GeSi2O6 in #21 (+1% uniaxial strain along [010]) was studied in PBE (remark: doubtful), where its hole eff. mass (directional harmonic avg.) equals 2.828 m₀. GeIn2S2Te2 in #44 was studied in PBE, where its atomic volume equals 26.8 Å³ per atom. Within PET-OMat-S (machine-learned potential), TiAgPt2 in P4/mmm is found to have an arithmetic mean of the Voigt and Reuss shear moduli of 49.01 GPa, a modulus of elasticity (Hill average) of 134.4 GPa, an elastic stiffness coefficient c11 of 208.9 GPa, an elastic stiffness coefficient c12 of 162.0 GPa, an elastic stiffness coefficient c13 of 148.2 GPa and an elastic stiffness coefficient c33 of 233.4 GPa. ordered Ge0.5Si0.5C in #160 (on the lattice of SnSiC2) was studied in PBEsol, where its lowest ω_opt(Γ) (< 0 if imaginary) equals 201.7 cm-1. Within PBE, MgCuZnO3 in P3m1 (on the lattice of MgCdZnO3) is found to have a net magnetization of 0.15 μB/atom. A 2D form of Sc3BiSeTe5 was studied in HSE03 (remark: doubtful), where its electron affinity equals 4.06 eV. TaY2AsO8 in #8 (-2% biaxial strain in the (100) plane) was studied in r2SCAN, where its electron effective mass m* equals 1.58 m₀. HgNaP in #129 was studied in PBEsol (remark: doubtful), where its near-Fermi-level density of states (DOS, window half-width ≈ 0.2 eV) equals 0.074 states/eV per atom.